Simulation summary

wurtzite Al0.67Sc0.33N(0001) thin-film capacitor with its top and bottom Pt(111) electrodes shorted together, 8 cation planes thick, ordered alloy with zigzag chains of the rarer cation, fcc Pt strained to fit the film, abrupt single-domain model, with 1/3 N removed for each outermost cation at its top interface, polarized away from the top interface, at the interface that the polarization points away from
functional: r²SCAN+rVV10
remark: not checked against measurements
density of atomic contacts across the interface between film-side Sc and electrode-side Pt: 21.7 per nm²
closest Sc(film)···Pt(electrode) contact: 2.58 Å
interatomic distance averaged over Sc(film)···Pt(electrode) contacts: 3.31 Å